orthorhombic ZrTi3C4 (zirconium titanium carbide) (No. 65); r2SCAN; density 5.39 g/cm³; energy above competing phases 61 meV/atom; cohesive energy 7.20 eV/atom; states at Fermi level 0.13 per eV per atom